{"formula": "In-Ga-O in the amorphous phase (In:Ga at. ratio 1:5)", "case": "Ga atom (bonded to 4 O at 1.81 to 1.88 Å) (the higher in coupling of 2 such), defect-free, quenched sample 6", "xc": "r2SCAN meta-GGA", "remark": "such values missed their lab check; a learned potential made the glass", "quadrupole coupling C_Q of ⁷¹Ga [MHz]": 22.5, "field-gradient asymmetry η": 0.49}
{"formula": "In-Ga-O in the amorphous phase (In:Ga at. ratio 1:1)", "case": "Ga atom (bonded to 4 O at 1.86 to 1.90 Å), defect-free, quenched sample 8", "xc": "HSE06 on r2SCAN geometries", "remark": "such values missed their lab check; a learned potential made the glass", "quadrupole coupling C_Q of ⁷¹Ga [MHz]": -13.2}
{"formula": "In-Ga-O in the amorphous phase (In:Ga at. ratio 2:1)", "case": "Ga atom (bonded to 5 O; 3.83 Å from the defect) (the lower in coupling of 2 such) at interstitial H (charge -1; as H on metal; nearest metals Ga at 1.8 Å, In at 1.9 Å, Ga at 2.5 Å, Ga at 2.9 Å and Ga at 3.1 Å)", "xc": "LAK on r2SCAN geometries", "remark": "such values missed their lab check; a learned potential made the glass; usually not the lowest form at this charge", "quadrupole coupling C_Q of ⁷¹Ga [MHz]": 12.6}
{"formula": "amorphous Ga-Zn oxide (Ga:Zn = 1:2)", "case": "Ga atom (bonded to 4 O at 1.81 to 1.86 Å), defect-free, quenched sample 3", "xc": "r2SCAN meta-GGA", "remark": "such values missed their lab check; a learned potential made the glass", "quadrupole coupling C_Q of ⁷¹Ga [MHz]": -13.4, "field-gradient asymmetry η": 0.87}
{"formula": "Ga-Zn-O in the amorphous phase (Ga:Zn at. ratio 5:1)", "case": "Ga atom (bonded to 4 O at 1.81 to 1.85 Å) (the 2nd highest in coupling of 3 such), defect-free, quenched sample 6", "xc": "r2SCAN meta-GGA", "remark": "such values missed their lab check; a learned potential made the glass", "quadrupole coupling C_Q of ⁷¹Ga [MHz]": -7.4, "field-gradient asymmetry η": 0.61}
{"formula": "Ga-Zn-O in the amorphous phase (Ga:Zn at. ratio 2:1)", "case": "Ga atom (bonded to 4 O; 2.42 Å from the defect) at an O vacancy with two H 3.4 and 5.8 Å away (charge +2; as one H on metal and a hydroxyl; the missing O was bonded to 2 Ga and 1 Zn; the metals nearest to the vacant site are Ga at 1.7 Å, Ga at 2.0 Å, Zn at 2.2 Å, Ga at 3.3 Å and Zn at 3.4 Å)", "xc": "LAK on r2SCAN geometries", "remark": "such values missed their lab check; a learned potential made the glass; includes a lasting rearrangement of the glass", "quadrupole coupling C_Q of ⁷¹Ga [MHz]": 17.5}
{"formula": "amorphous oxide with a metal composition of In:Ga:Zn = 2:1:2", "case": "Ga atom (bonded to 4 O; 3.54 Å from the defect) at an O vacancy (charge +2; the missing O was bonded to 2 In, 1 Ga and 1 Zn; nearest metals Ga at 1.6 Å, Zn at 1.9 Å, In at 2.5 Å, In at 2.7 Å and In at 3.3 Å)", "xc": "LAK on r2SCAN geometries", "remark": "such values missed their lab check; a learned potential made the glass; includes a lasting rearrangement of the glass", "quadrupole coupling C_Q of ⁷¹Ga [MHz]": -22.5}
{"formula": "glassy Ga₂O₃", "case": "Ga atom (bonded to 4 O; to 5 O without the defect; 2.63 Å from the defect) at an O vacancy holding one H (charge -1; as H on metal; the missing O was bonded to 3 Ga; nearest metals Ga at 1.4 Å, Ga at 1.5 Å, Ga at 2.6 Å, Ga at 2.8 Å and Ga at 3.4 Å)", "xc": "HSE06 on r2SCAN geometries", "remark": "such values missed their lab check; a learned potential made the glass; the structure isn't a minimum in HSE06; metals trap two of the electrons", "quadrupole coupling C_Q of ⁷¹Ga [MHz]": 47.6}
{"formula": "In-Ga-O in the amorphous phase (In:Ga at. ratio 3:1)", "case": "Ga atom (bonded to 5 O at 1.85 to 2.05 Å), defect-free, quenched sample 5", "xc": "HSE06 on r2SCAN geometries", "remark": "such values missed their lab check; a learned potential made the glass; the sign means little, as η is near 1", "quadrupole coupling C_Q of ⁷¹Ga [MHz]": 6.5}
{"formula": "amorphous Ga-Zn oxide (Ga:Zn = 1:5)", "case": "Ga atom (bonded to 4 O; 3.99 Å from the defect) at an O vacancy holding two H (charge 0; as two H on metals; the missing O was bonded to 4 Zn; nearest metals Zn at 2.0 Å, Zn at 2.1 Å, Zn at 2.4 Å, Zn at 2.8 Å and Zn at 2.9 Å)", "xc": "HSE06 on r2SCAN geometries", "remark": "such values missed their lab check; a learned potential made the glass; includes a lasting rearrangement of the glass", "quadrupole coupling C_Q of ⁷¹Ga [MHz]": -11.8}
{"formula": "amorphous oxide with a metal composition of In:Ga:Zn = 1:2:1", "case": "Ga atom (bonded to 4 O; 3.48 Å from the defect) at an O vacancy (charge 0; the missing O was bonded to 1 In and 2 Ga; nearest metals Ga at 1.4 Å, Ga at 1.5 Å, In at 3.3 Å, In at 3.4 Å and Ga at 3.5 Å)", "xc": "r2SCAN meta-GGA", "remark": "such values missed their lab check; a learned potential made the glass; includes a lasting rearrangement of the glass", "quadrupole coupling C_Q of ⁷¹Ga [MHz]": -14.5, "field-gradient asymmetry η": 0.63}
{"formula": "In-Ga-O in the amorphous phase (In:Ga at. ratio 1:2)", "case": "Ga atom (bonded to 4 O at 1.80 to 1.92 Å), defect-free, quenched sample 4", "xc": "HSE06 on r2SCAN geometries", "remark": "such values missed their lab check; a learned potential made the glass", "quadrupole coupling C_Q of ⁷¹Ga [MHz]": -32.2}
{"formula": "amorphous Ga-Zn oxide (Ga:Zn = 1:1)", "case": "Ga atom (bonded to 4 O; 3.78 Å from the defect) at an O vacancy (charge 0; the missing O was bonded to 1 Ga and 3 Zn; nearest metals Zn at 1.5 Å, Zn at 1.6 Å, Zn at 1.9 Å, Ga at 1.9 Å and Zn at 3.7 Å)", "xc": "LAK on r2SCAN geometries", "remark": "such values missed their lab check; a learned potential made the glass", "quadrupole coupling C_Q of ⁷¹Ga [MHz]": -12.6}
{"formula": "amorphous oxide with a metal composition of In:Ga:Zn = 1:4:1", "case": "Ga atom (bonded to 5 O at 1.84 to 2.22 Å), defect-free, quenched sample 4", "xc": "HSE06 on r2SCAN geometries", "remark": "such values missed their lab check; a learned potential made the glass", "quadrupole coupling C_Q of ⁷¹Ga [MHz]": -6.7}
{"formula": "a-InGaZnO₄ cooled at a rate of 3 × 10¹² K/s", "case": "Ga atom (bonded to 4 O at 1.82 to 1.95 Å), defect-free, quenched sample 6", "xc": "r2SCAN meta-GGA", "remark": "such values missed their lab check; a learned potential made the glass", "quadrupole coupling C_Q of ⁷¹Ga [MHz]": 24.7, "field-gradient asymmetry η": 0.34}
{"formula": "amorphous In-Ga-Zn oxide (In:Ga:Zn = 3:2:1)", "case": "Ga atom (bonded to 4 O at 1.81 to 1.91 Å), defect-free, quenched sample 3", "xc": "r2SCAN meta-GGA", "remark": "such values missed their lab check; a learned potential made the glass", "quadrupole coupling C_Q of ⁷¹Ga [MHz]": 21.8, "field-gradient asymmetry η": 0.10}
{"formula": "amorphous oxide with a metal composition of In:Ga:Zn = 3:1:2", "case": "Ga atom (bonded to 5 O; 3.51 Å from the defect) at interstitial H (charge -1; as H on metal; nearest metals Ga at 1.7 Å, In at 1.9 Å, In at 2.3 Å, Zn at 3.2 Å and Ga at 3.5 Å)", "xc": "r2SCAN meta-GGA", "remark": "such values missed their lab check; a learned potential made the glass; usually not the lowest form at this charge; the sign means little, as η is near 1", "quadrupole coupling C_Q of ⁷¹Ga [MHz]": -7.9, "field-gradient asymmetry η": 0.92}
{"formula": "amorphous In-Ga-Zn oxide (In:Ga:Zn = 2:3:1)", "case": "Ga atom (bonded to 5 O; 3.94 Å from the defect) at an O vacancy (charge 0; the missing O was bonded to 1 In, 1 Ga and 1 Zn; nearest metals In at 1.8 Å, Ga at 2.0 Å, Zn at 2.2 Å, In at 3.3 Å and In at 3.5 Å)", "xc": "LAK on r2SCAN geometries", "remark": "such values missed their lab check; a learned potential made the glass; includes a lasting rearrangement of the glass", "quadrupole coupling C_Q of ⁷¹Ga [MHz]": -22.5}